DFT results

Calculations on La5GdN6 (P1) with r2SCAN yield an effective density of states in the valence band at 300 K of 2.2e+19 cm^-3, a ΔE to next VB (same spin) of 0.17 eV and an absolute energy difference between the majority- and minority-spin VBMs of 0.02 eV.